Formula, Space group, Case, Theory, Remark, Result
MgHg2Se3, Imm2, -, r2SCAN, -, "lattice thermal conductivity along the most conductive direction at 300 K (BTE, r2SCAN) 0.98 W m⁻¹ K⁻¹"
CdZn2O3, "Cc, monoclinic", -, r2SCAN+rVV10, -, "lattice thermal conductivity along the most conductive direction at 300 K (BTE, r2SCAN) 9.86 W m⁻¹ K⁻¹"
TlPd2S3, "P-3m1, trigonal", -, r2SCAN, -, "lattice thermal conductivity along the most conductive direction at 300 K (BTE, r2SCAN) 2.40 W m⁻¹ K⁻¹"
Sr2MgH6, P-3, temperature: 300, r2SCAN+rVV10, -, "lattice thermal conductivity along the most conductive direction at 300 K (BTE, r2SCAN) 8.03 W m⁻¹ K⁻¹; Tr(κL)/3 of the isotopically pure material at 300 K (BTE, r2SCAN functional) 6.08 W m⁻¹ K⁻¹; 4-phonon to total scattering rate ratio for heat-carrying modes (phonon BTE, r2SCAN, 300 K) 10.4 %; Λ50 at 300 K (phonon BTE, r2SCAN) 34.1 nm; aa component of the lattice thermal conductivity tensor at 300 K (BTE with r2SCAN force constants) 5.02 W m⁻¹ K⁻¹; b-axis κl at T = 300 K obtained by solving the BTE with the r²SCAN functional 5.02 W m⁻¹ K⁻¹"
MgZrN2, I41/amd, -, r2SCAN, -, "lattice thermal conductivity along the most conductive direction at 300 K (BTE, r2SCAN) 13.10 W m⁻¹ K⁻¹"
SrMg5Sb4, P-3m1, -, r2SCAN+rVV10, -, "lattice thermal conductivity along the most conductive direction at 300 K (BTE, r2SCAN) 1.63 W m⁻¹ K⁻¹"
CuAu-ordered InAlAs2, -, -, r2SCAN, -, "lattice thermal conductivity along the most conductive direction at 300 K (BTE, r2SCAN) 27.98 W m⁻¹ K⁻¹"
2H-WS2, P63/mmc, -, r2SCAN+rVV10, -, "lattice thermal conductivity along the most conductive direction at 300 K (BTE, r2SCAN) 200.30 W m⁻¹ K⁻¹"
PtGeSe, "Pca21, orthorhombic", -, r2SCAN+rVV10, -, "lattice thermal conductivity along the most conductive direction at 300 K (BTE, r2SCAN) 19.24 W m⁻¹ K⁻¹"
ErTeI, "Pmmn, orthorhombic", -, r2SCAN+rVV10, -, "lattice thermal conductivity along the most conductive direction at 300 K (BTE, r2SCAN) 4.40 W m⁻¹ K⁻¹"
Ruddlesden–Popper Sr3Ti2O7, "I4/mmm, tetragonal", -, r2SCAN, -, "lattice thermal conductivity along the most conductive direction at 300 K (BTE, r2SCAN) 5.69 W m⁻¹ K⁻¹"
ZnAl10O16, "R3m, rhombohedral", -, r2SCAN, -, "lattice thermal conductivity along the most conductive direction at 300 K (BTE, r2SCAN) 22.12 W m⁻¹ K⁻¹"
In8SbAs7, "F-43m, cubic", "temperature: 300, grain: 2", r2SCAN, without scattering by electrons, "lattice thermal conductivity along the most conductive direction at 300 K (BTE, r2SCAN) 16.34 W m⁻¹ K⁻¹; Tr(κL)/3 of the isotopically pure material at 300 K (BTE, r2SCAN functional) 16.38 W m⁻¹ K⁻¹; aa component of the lattice thermal conductivity tensor at 300 K (BTE with r2SCAN force constants) 16.34 W m⁻¹ K⁻¹; b-axis κl at T = 300 K obtained by solving the BTE with the r²SCAN functional 16.34 W m⁻¹ K⁻¹; c-axis lattice thermal conductivity at 300 K from the Boltzmann transport equation with r2SCAN 16.34 W m⁻¹ K⁻¹"
ZnAl2S4, Fd-3m, -, r2SCAN, -, "lattice thermal conductivity along the most conductive direction at 300 K (BTE, r2SCAN) 11.79 W m⁻¹ K⁻¹"
LiNbO3-type zinc tin trioxide, -, -, r2SCAN, -, "lattice thermal conductivity along the most conductive direction at 300 K (BTE, r2SCAN) 8.73 W m⁻¹ K⁻¹"
cubic spinel cadmium indium oxide, -, -, r2SCAN, -, "lattice thermal conductivity along the most conductive direction at 300 K (BTE, r2SCAN) 16.48 W m⁻¹ K⁻¹"